When the hafnium titanium niobium nitride HfTi<sub>2</sub>NbN<sub>4</sub> (P2/m) (under 16 GPa) is calculated with PBEsol, the volume is 9.7 Å³/atom.